Calculated properties

crystal; case; theory; remark; result
pristine (100) surface of TiN; "reaction GaMe3 → GaMe2* + Me* (GaMe3 = trimethylgallium) at a full inhibitor layer of aniline (bound by aniline → C6H6N* + ½ H2; 4.5 per nm²), 1.78 nm² supercell"; rev-vdW-DF2//r2SCAN+rVV10; "not checked against measurements; from a constrained structure, not a true saddle"; "transition-state energy (relative to the separated reactants) 1.96 eV; activation barrier (from the adsorbed state) 2.34 eV; shift of the transition-state energy by the inhibitor (inhibited less uninhibited surface, each at its best site) 1.89 eV"
bare Cu(111) surface; "reaction [C2F3O2]* + Ru(tmm)(CO)3 → [C2F3O2]Ru(tmm)(CO)2* + CO (Ru(tmm)(CO)3 = tricarbonyl(trimethylenemethane)ruthenium) at a full inhibitor layer of CF3COOH (bound by CF3COOH → C2O2F3* + ½ H2; 6.1 per nm²), 1.48 nm² slab cell, gas phase at 10 Pa"; transition-state theory on r2SCAN+rVV10; "not checked against measurements; a higher saddle may lie on the way; a spectator ligand has slipped on or left its metal; with estimated vibrations"; "log10 of the prefactor of the reaction from the adsorbed state in s⁻¹ (250 °C) 12.6; log10 of the rate constant of the reaction from the adsorbed state in s⁻¹ (250 °C) -13.4; log10 of the reaction probability per collision (250 °C) -28.8"
hydroxylated monoclinic ZrO2(-111), with 4.5 bridging OH per nm²; "reaction O-H* + Zr(NMe2)4 → O-Zr(NMe2)3* + HNMe2 (Zr(NMe2)4 = tetrakis(dimethylamido)zirconium) at a full inhibitor layer of butanethiol (bound by BuSH + OH* → C4H9S* + H2O; 3.0 per nm²), 1.33 nm² cell, gas at 10 Pa"; transition-state theory on HSE06-D3(BJ)//r2SCAN+rVV10; "not checked against measurements; an unconfirmed saddle; other bonds change too; the true top may be higher; with estimated vibrations"; log10 of the reaction probability per collision (250 °C) -3.2
amorphous HfO2 with 6.7 OH per nm²; "reaction HfCl4 → HfCl3* + Cl* at a full inhibitor layer of 1-hexyne (bound by BuCCH + OH* → C6H9* + H2O; 5.0 per nm²), less one molecule per cell,, 1.19 nm² cell, gas at 10 Pa"; transition-state theory on r2SCAN+rVV10; "not checked against measurements; from a constrained structure, not a true saddle; one patch of a glass that a learned potential made; the product can fall back, so it assumes a further step that takes 1 s; the top may be a constrained point on the way into the layer; with estimated vibrations"; "log10 of the net rate per site in s⁻¹, ignoring competing reactions (150 °C) 0.7; log10 of the net rate per site in s⁻¹, ignoring competing reactions (250 °C) 0.0; log10 of the net rate per site in s⁻¹, ignoring competing reactions (350 °C) -2.0"
methylated amorphous SiO2 (a model of SiOCH), with 2.8 Si-CH3 and 1.4 OH per nm², carrying the product of O-H* + CoCp2 → O-Co(C5H5)* + CpH; reaction Co(C5H5)* + H2 → CoH* + CpH, 1.45 nm² supercell; HSE06-D3(BJ)//r2SCAN+rVV10; "not checked against measurements; one patch of a glass that a learned potential made; the precursor's own reaction is doubtful; the slab may have a lower form"; "reaction energy (from the separated reactants to the adsorbed products) 0.82 eV; reaction energy (from the separated reactants to the separated products) 1.88 eV; desorption energy of the gaseous product 1.06 eV"
bare Co(0001) surface; reaction Ru(PhEt)(Et-chd) → Ru(Et-chd)* + PhEt* (Ru(PhEt)(Et-chd) = (1-ethyl-1,4-cyclohexadiene)(ethylbenzene)ruthenium), 1.47 nm² supercell; optB88-vdW//r2SCAN+rVV10; "r2SCAN+rVV10 missed its lab check on barriers; from a constrained structure, not a true saddle; the adsorbed molecule has a nearly broken bond"; activation barrier (from the adsorbed state) 0.09 eV
Si(100)-(2×1), with one H on each dimer atom; reaction Si-H* + MoO2Cl2 → Si-(MoO2Cl2·H)*, 1.18 nm² cell, gas at 10 Pa; transition-state theory on r2SCAN+rVV10; "this method missed its lab check on sticking probabilities; a lower, reacted state exists; with estimated vibrations"; "Arrhenius activation energy of the reaction from the adsorbed state (250 °C) 0.68 eV; log10 of the prefactor of the reaction from the adsorbed state in s⁻¹ (250 °C) 12.0; log10 of the rate constant of the reaction from the adsorbed state in s⁻¹ (250 °C) 5.5; log10 of the reverse rate constant in s⁻¹ (250 °C) 4.4; log10 of the forward rate per site in s⁻¹, ignoring the reverse reaction (250 °C) -3.7"
bare W(110) surface; "reaction [C4H9S]* + ZrCp(NMe2)3 → NMe2* + [C4H9S]Zr(C5H5)(NMe2)2 (ZrCp(NMe2)3 = (cyclopentadienyl)tris(dimethylamido)zirconium) at a full inhibitor layer of butanethiol (bound by BuSH → C4H9S* + ½ H2; 6.1 per nm²), 1.48 nm² slab cell, gas phase at 10 Pa"; transition-state theory on optB88-vdW//r2SCAN+rVV10; "not checked against measurements; an inhibitor lifts off the surface, over an unknown barrier; from a constrained structure, not a true saddle; the final products' energy is unknown; with estimated vibrations"; "log10 of the net rate per site in s⁻¹, ignoring competing reactions (150 °C) -101.0; log10 of the net rate per site in s⁻¹, ignoring competing reactions (250 °C) -83.1; log10 of the net rate per site in s⁻¹, ignoring competing reactions (350 °C) -70.9"
hydroxylated hexagonal La2O3(0001), with 10.0 OH per nm²; "reaction O-H* + Ru(EtCp)2 → O-Ru(EtCp)* + EtCpH (Ru(EtCp)2 = bis(ethylcyclopentadienyl)ruthenium) at a full inhibitor layer of aniline (bound by aniline + OH* → C6H6N* + H2O; 3.3 per nm²), less one molecule per cell,, 1.20 nm² cell"; optB88-vdW//r2SCAN+rVV10; "not checked against measurements; the slab has a lower form; the surface has many forms, and lower ones may exist"; "transition-state energy (relative to the separated reactants) 1.46 eV; activation barrier (from the adsorbed state) 2.61 eV; shift of the transition-state energy by the inhibitor (inhibited less uninhibited surface, each at its best site) 0.38 eV"
bare Ru(0001); "reaction RuO4 → RuO4* (between the inhibitors) at a full inhibitor layer of butanoic acid (bound by nPrCOOH → C4H7O2* + ½ H2; 6.3 per nm²), 1.57 nm² cell, gas at 10 Pa"; transition-state theory on optB88-vdW//r2SCAN+rVV10; "not checked against measurements; from a constrained structure, not a true saddle; the adsorbed precursor is ionized, so this holds only at about one per cell; the inhibitors move aside, over an unknown barrier; the top may be a constrained point on the way into the layer; with estimated vibrations"; "log10 of the net rate per site in s⁻¹, ignoring competing reactions (150 °C) -21.4; log10 of the net rate per site in s⁻¹, ignoring competing reactions (250 °C) -17.2; log10 of the net rate per site in s⁻¹, ignoring competing reactions (350 °C) -14.3"
a-Ta₂O₅ with a surface OH coverage of 4.7 per nm²; "reaction C2H5O* + H2O → EtOH + OH* at a full inhibitor layer of ethanol (bound by EtOH + OH* → C2H5O* + H2O; 4.7 per nm²), 1.27 nm² slab cell, gas phase at 10 Pa"; transition-state theory on HSE06-D3(BJ)//r2SCAN+rVV10; "r2SCAN+rVV10 missed its lab check on layers' densities and losses; one patch of a glass that a learned potential made; the slab has a lower form"; "Arrhenius activation energy of the reaction from the adsorbed state (250 °C) 0.56 eV; log10 of the rate constant of the reaction from the adsorbed state in s⁻¹ (250 °C) 7.2; log10 of the reverse rate constant in s⁻¹ (250 °C) 10.9; log10 of the reaction probability per collision (250 °C) -5.0"
bare Ta(110) surface; "reaction SiMe3(NMe2) → C5H14NSi* + H* (by C-H scission; SiMe3(NMe2) = (dimethylamino)trimethylsilane), 1.23 nm² slab cell, gas phase at 10 Pa"; transition-state theory on r2SCAN+rVV10; this method missed its lab check on sticking probabilities; "Arrhenius activation energy of the reaction from the adsorbed state (250 °C) 0.21 eV; log10 of the prefactor of the reaction from the adsorbed state in s⁻¹ (250 °C) 11.5; log10 of the rate constant of the reaction from the adsorbed state in s⁻¹ (250 °C) 9.5; log10 of the reverse rate constant in s⁻¹ (250 °C) -6.9; log10 of the reaction probability per collision (250 °C) 0.0"
Mo(110)-(2×1)-O (0.5 ML, threefold hollow sites); "reaction [C4H9S]* + Hf(NMe2)4 → NMe2* + [C4H9S]Hf(NMe2)3 (Hf(NMe2)4 = tetrakis(dimethylamido)hafnium) at a full inhibitor layer of butanethiol (bound by BuSH → C4H9S* + ½ H2; 5.0 per nm²), 1.82 nm² slab cell, gas phase at 10 Pa"; transition-state theory on r2SCAN+rVV10; "not checked against measurements; from a constrained structure, not a true saddle; the final products' energy is unknown; with estimated vibrations"; "log10 of the net rate per site in s⁻¹, ignoring competing reactions (150 °C) -44.5; log10 of the net rate per site in s⁻¹, ignoring competing reactions (250 °C) -37.4; log10 of the net rate per site in s⁻¹, ignoring competing reactions (350 °C) -32.6"
Si0.5Ge0.5(100)-(2×1), with one Cl on each dimer atom; GeCl4 adsorbed, 1.22 nm² cell, gas at 10 Pa; transition-state theory on HSE06-D3(BJ)//r2SCAN+rVV10; "not checked against measurements; one random arrangement of the alloy"; log10 of the equilibrium fractional coverage by the intact molecule, ignoring reactions (250 °C) -9.0
a-Al₂O₃ with a surface OH coverage of 7.2 per nm²; "reaction C6H15Si* + H2 → C6H16Si + H* at a full inhibitor layer of butyl(dimethylamino)dimethylsilane (bound by SiMe2(nBu)(NMe2) + H* → SiC6H15* + C2H7N; 2.7 per nm²), 1.11 nm² supercell"; optB88-vdW//r2SCAN+rVV10; "r2SCAN+rVV10 missed its lab check on layers' densities and losses; one patch of a glass that a learned potential made; the slab has a lower form"; "activation barrier (from the adsorbed state) 2.41 eV; transition-state energy (relative to the separated reactants) 2.32 eV; reaction energy (from the separated reactants to the adsorbed products) 0.99 eV; reaction energy (from the separated reactants to the separated products) 1.93 eV; desorption energy of the gaseous product 0.94 eV"
AlN(0001), with NH2 on three in four of the top Al atoms and NH3 on the rest, carrying the product of N-H* + Mo(NMe2)4 → N-Mo(NMe2)3* + HNMe2; reaction Mo(NMe2)3* + H2 → MoH(NMe2)2* + HNMe2, 1.00 nm² cell, gas at 10 Pa; transition-state theory on optB88-vdW//r2SCAN+rVV10; "not checked against measurements; the polar slab has an unscreened field; the precursor's own reaction is doubtful; the reference surface relaxed to a lower form"; log10 of the reverse rate constant in s⁻¹ (250 °C) 9.2
amorphous Si3N4 with 4.3 NH2 and 4.3 NH per nm²; "reaction [C9H21NO3Si]H* + Ru(EtCp)2 → [C9H21NO3Si]Ru(EtCp)* + EtCpH (Ru(EtCp)2 = bis(ethylcyclopentadienyl)ruthenium) at a full inhibitor layer of (3-aminopropyl)triethoxysilane (bound by APTES → SiC9H22NO3* + H*; 1.7 per nm²), less one molecule per cell,, 1.16 nm² cell"; r2SCAN+rVV10; "not checked against measurements; its edge-sharing tetrahedra may be unusually reactive; one patch of a glass that a learned potential made; the slab has a lower form"; "transition-state energy (relative to the separated reactants) 2.14 eV; activation barrier (from the adsorbed state) 3.34 eV; reaction energy (from the separated reactants to the adsorbed products) 1.75 eV; reaction energy (from the separated reactants to the separated products) 2.44 eV"
Ge(100)-(2×1):H with one H per dimer atom; reaction Ge-H* + Si2H6 → Ge-SiH2(SiH3)* + H2, 1.28 nm² slab cell, gas phase at 10 Pa; transition-state theory on optB88-vdW//r2SCAN+rVV10; "r2SCAN+rVV10 missed its lab check on sticking probabilities; other bonds change too"; "log10 of the net rate per site in s⁻¹, ignoring competing reactions (150 °C) -11.9; log10 of the net rate per site in s⁻¹, ignoring competing reactions (250 °C) -9.3; log10 of the net rate per site in s⁻¹, ignoring competing reactions (350 °C) -7.5; log10 of the net rate per site in s⁻¹, ignoring competing reactions (450 °C) -6.2"
amorphous MoO3 with 4.1 OH per nm² (a model of molybdenum's native oxide), carrying the product of O-H* + Ru(tmm)(CO)3 → O-Ru(CO)3(tmm·H)*; reaction Ru(CO)3(tmm·H)* + H2 → Ru(CO)2(tmm·H)(H2)* + CO, 1.46 nm² slab cell, gas phase at 10 Pa; transition-state theory on rev-vdW-DF2//r2SCAN+rVV10; "not checked against measurements; one patch of a glass that a learned potential made; with estimated vibrations"; "Arrhenius activation energy of desorption of the gaseous product (250 °C) 0.19 eV; log10 of the rate constant of desorption of the gaseous product in s⁻¹ (250 °C) 11.8"
pristine (110) surface of NiAl; "reaction Hf(OtBu)4 → C16H35HfO4* + H* (by C-H scission; Hf(OtBu)4 = tetrakis(tert-butoxo)hafnium), 0.92 nm² supercell"; r2SCAN+rVV10; crowded by its periodic images; "Bader charge of the reacting C atom at the transition state -0.19 e; Bader charge of the reacting H atom at the transition state -0.19 e"
bare Rh(111) surface; "reaction [C6H5N]H* + Ru(EtCp)2 → [C6H5N]Ru(EtCp)* + EtCpH (Ru(EtCp)2 = bis(ethylcyclopentadienyl)ruthenium) at a full inhibitor layer of aniline (bound by aniline → C6H6N* + ½ H2; 3.0 per nm²), 0.99 nm² supercell"; r2SCAN+rVV10; r2SCAN+rVV10's magnetism here may be an artefact; "Bader charge of the reacting N atom at the transition state -1.25 e; Bader charge of the reacting H atom at the transition state 0.24 e; Bader charge of the reacting Ru atom at the transition state 0.84 e; Bader charge of the reacting C atom at the transition state -0.11 e"